- a free-standing (001) film of 6 cation layers cut from monoclinic (P21/c) HfO2, 2×1 cell, bare, doped with 2 Dy for Hf and 1 O vacancy per 53 Å² cell, dopants in the outermost cation layer: PBEsol on r2SCAN+rVV10 geometries (remark: the same calculation in r2SCAN+rVV10 missed its lab check) segregation energy from the film's middle (negative if favorable) -1.042 eV per Dy
- substrate-free ZrO2 film 6 cation layers thick, cut parallel to the (001) plane of the monoclinic P21/c crystal, 2×1 cell, bare, doped with 2 Dy for Zr and 1 O vacancy per 54 Å² cell, dopants in the outermost cation layer: LDA on r2SCAN+rVV10 geometries (remark: the same calculation in r2SCAN+rVV10 missed its lab check; includes the doped film's leaving its phase with the dopants in the middle) segregation energy from the film's middle (negative if favorable) -0.256 eV per Dy